Calculated properties

According to r2SCAN (VASP), B_In at the ISF on the (111) plane in indium antimonide in F4̄3m (net charge 0 e) has a ΔV_rel at a site remote from the fault plane of -44.6 Å^3.

According to HSE06, Ir on Ga's site in InGaZnO4 in P2/m (with its cations ordered, in its lowest form at each charge) (remark: not checked against measurements) has a ΔV_rel (q = +2, EF = EV) of 10.1 Å^3, a relaxation volume in charge state +2 with the Fermi level at the conduction band minimum of 17.5 Å^3, a formation energy shift per percent of tensile biaxial (001) strain, q = +2, at EF = EV of 24 meV/% and a first derivative of the defect formation energy with respect to tensile strain, [100] uniaxial stress, q = +2, Fermi level pinned at the top of the valence band of -14 meV/%.

At the HSE06 level, interstitial Zn in diamond cubic Si in Fd-3m (in the lowest form on its migration path) (remark: the same calculation in r2SCAN missed its lab check) shows a ΔV_rel (q = +2, EF = EV) of 11.1 Å^3 and a relaxation volume in charge state +2 with the Fermi level at the conduction band minimum of 5.4 Å^3.

According to r2SCAN (VASP), Sn_Ge at the ISF on the (111) plane in germanium in Fd3̄m (net charge 0 e) has a ΔV_rel at a site remote from the fault plane of 10.8 Å^3.

At the r2SCAN level, a substitutional Nb impurity at the Sc site in scandium trialuminide in Pm3̄m shows a relaxation volume V_rel calculated with a supercell of 216 lattice sites of -7.1 Å^3, a shortest defect–Al distance of 2.87 Å and a net atomic charge of the Nb defect atom from Bader analysis of -0.17 e.

According to PBEsol, interstitial C in BN in F-43m (in the lowest form on its migration path) (remark: a rival form or path lies close; not checked against measurements) has a V_rel (q = 0) of 11.3 Å^3.

At the PBEsol level, an Au-vacancy complex in rhodium in Fm3̄m (most stable configuration on the diffusion path) (remark: this method missed its lab check) shows a defect relaxation volume of -1.5 Å^3.

According to r2SCAN, Ir on Ti's site in alpha-Ti in P63/mmc (remark: the same calculation in PBEsol missed its lab check) has a defect relaxation volume of -4.8 Å^3, a rate of change of formation energy with (001) in-plane biaxial tensile strain of 26 meV/%, a strain derivative of the defect formation energy for uniaxial stress along [100] (tensile strain positive), minimum over defect orientations of -48 meV/% and a strain derivative of the defect formation energy for uniaxial stress along [100] (tensile strain positive), maximum over defect orientations of 36 meV/%.

At the r2SCAN level, Si on Ru's site in Ru2Si in Pnma (site of multiplicity 4 and symmetry .m., lowest such form found) shows a relaxation volume V_rel calculated with a supercell of 96 lattice sites of -0.3 Å^3 and a Bader charge of the Si antisite atom of 0.48 e.

According to r2SCAN, interstitial Sc in ScAl in Pm3̄m (Sc-Sc dumbbell on the Sc site, approximately along ⟨101⟩) has a relaxation volume V_rel calculated with a supercell of 108 lattice sites of 34.3 Å^3, a QTAIM charge of the Sc interstitial atom of 0.72 e and a magnetic moment of the interstitial Sc atom of 0.23 Bohr magnetons.

According to HSE06, F on O's site next to N on O's site in cubic Y2O3 in Ia-3 (in its lowest form at each charge) (remark: not checked against measurements) has a ΔV_rel (q = +1, EF = EV) of 4.2 Å^3 and a relaxation volume in charge state +1 with the Fermi level at the conduction band minimum of 8.8 Å^3.

At the HSE06 level, a substitutional Si impurity at the Al site complexed with an Al vacancy in wurtzite aluminum nitride (lowest-energy configuration for each charge state) (remark: not checked against measurements) shows a V_rel (q = 0) of 0.5 Å^3, a rate of change of formation energy with (001) in-plane biaxial tensile strain at charge 0 of -18 meV/%, a strain derivative of the defect formation energy for uniaxial stress along [100] (tensile strain positive), charge state 0, minimum over defect orientations of -32 meV/% and a strain sensitivity of the defect formation energy under [100] uniaxial tensile stress, signed maximum over orientations (q = 0) of 13 meV/%.

According to r2SCAN, one N atom captured by the Al monovacancy in Ru₂Al₃ in I4/mmm (most stable of the nonequivalent Al vacancy sites, N with 1 Al and 4 Ru neighbors) (remark: rough, from a coarse k-mesh) has a defect relaxation volume of -2.1 Å^3.

At the PBEsol level, a S substitutional in bcc iron (remark: the same calculation in RPBE missed its lab check) shows a defect relaxation volume of -0.2 Å^3, a rate of change of formation energy with (110) in-plane biaxial tensile strain of 3 meV/% and a ∂E_form/∂ε for [100] uniaxial loading with free lateral relaxation, tensile strain positive of 1 meV/%.

According to r2SCAN, interstitial H in NiSi2 in Fm-3m (remark: the real crystal may never be dilute in its defects; another form may be the real one) has a relaxation volume V_rel calculated with a supercell of 192 lattice sites of -0.6 Å^3, a shortest defect–Si distance of 2.28 Å and a net atomic charge of the H defect atom from Bader analysis of -0.44 e.

According to r2SCAN, a substitutional B impurity at the N site in θ-tantalum nitride in P6̄m2 (remark: not checked against measurements) has a defect relaxation volume of 3.8 Å^3, a rate of change of formation energy with (001) in-plane biaxial tensile strain of -170 meV/% and a ∂E_form/∂ε for [100] uniaxial loading with free lateral relaxation, tensile strain positive of -60 meV/%.

At the DD-r2SCAN level, a H interstitial in diamond (carbon) (lowest-energy configuration for each charge state) shows a V_rel (q = 0) of 4.9 Å^3, a rate of change of formation energy with (001) in-plane biaxial tensile strain at charge 0 of -256 meV/%, a strain derivative of the defect formation energy for uniaxial stress along [110] (tensile strain positive), charge state 0, minimum over defect orientations of -237 meV/% and a strain sensitivity of the defect formation energy under [110] uniaxial tensile stress, signed maximum over orientations (q = 0) of -17 meV/%.

At the DD-r2SCAN level, a substitutional Ge impurity at the Ga site in wurtzite gallium nitride in P6₃mc (lowest-energy configuration for each charge state) (remark: not checked against measurements) shows a ΔV_rel (q = +1, EF = EV) of -0.9 Å^3, a relaxation volume in charge state +1 with the Fermi level at the conduction band minimum of 5.2 Å^3, a formation energy shift per percent of tensile biaxial (001) strain, q = +1, at EF = EV of -12 meV/% and a first derivative of the defect formation energy with respect to tensile strain, [100] uniaxial stress, q = +1, Fermi level pinned at the top of the valence band of -4 meV/%.

According to PBEsol, a substitutional B impurity at the N site in cubic zirconium nitride (remark: not checked against measurements) has a defect relaxation volume of 4.6 Å^3, a rate of change of formation energy with (001) in-plane biaxial tensile strain of -124 meV/% and a ∂E_form/∂ε for [100] uniaxial loading with free lateral relaxation, tensile strain positive of -52 meV/%.

At the HSEsol level, a substitutional Zn impurity at the Si site in sinoite (disilicon dinitride oxide) (lowest-energy configuration for each charge state) (remark: not checked against measurements) shows a ΔV_rel (q = -1, EF = EV) of 11.1 Å^3 and a relaxation volume in charge state -1 with the Fermi level at the conduction band minimum of 1.7 Å^3.

According to DD-r2SCAN, P on S's site in zinc-blende ZnS in F-43m (in its lowest form at each charge) (remark: not checked against measurements) has a ΔV_rel (q = -1, EF = EV) of 1.9 Å^3, a relaxation volume in charge state -1 with the Fermi level at the conduction band minimum of -8.0 Å^3, a formation energy shift per percent of tensile biaxial (001) strain, q = -1, at EF = EV of -8 meV/% and a first derivative of the defect formation energy with respect to tensile strain, [110] uniaxial stress, q = -1, Fermi level pinned at the top of the valence band of -4 meV/%.

According to DD-r2SCAN, an As antisite on the Ga site in CuAu-I ordered InGaAs₂ (chemically ordered alloy, most stable configuration at every charge state) (remark: not checked against measurements) has a ΔV_rel (q = +1, EF = EV) of 9.9 Å^3, a relaxation volume in charge state +1 with the Fermi level at the conduction band minimum of 25.9 Å^3, a formation energy shift per percent of tensile biaxial (001) strain, q = +1, at EF = EV of -84 meV/% and a strain derivative of the defect formation energy, dE_f/dε, for uniaxial tensile stress along [100] (tetragonal cell axes), q = +1, EF at the VBM of -41 meV/%.

At the PBEsol level, a Hf interstitial in β-silicon nitride (most stable configuration on the diffusion path) (remark: not checked against measurements) shows a ΔV_rel (q = +2, EF = EV) of 4.6 Å^3 and a relaxation volume in charge state +2 with the Fermi level at the conduction band minimum of 8.8 Å^3.

At the DD-r2SCAN level, Si on In's site next to a vacancy of In in bixbyite In2O3 in Ia-3 (in its lowest form at each charge) (remark: not checked against measurements) shows a ΔV_rel (q = -2, EF = EV) of 1.2 Å^3, a relaxation volume in charge state -2 with the Fermi level at the conduction band minimum of -10.2 Å^3, a biaxial strain coefficient of the defect formation energy ((001) plane, tensile positive), lowest value over all orientations, charge state -2, Fermi energy at the valence-band edge of -113 meV/%, a biaxial strain coefficient of the defect formation energy ((001) plane, tensile positive), highest value over all orientations, charge state -2, Fermi energy at the valence-band edge of 51 meV/%, a rate of change of the formation energy with uniaxial-stress tensile strain along [110], q = -2, Fermi energy at the valence band edge, lowest value over orientations of -140 meV/% and a maximum strain derivative of the defect formation energy over orientations, uniaxial tension along [110], charge state -2, Fermi level at the VBM of 98 meV/%.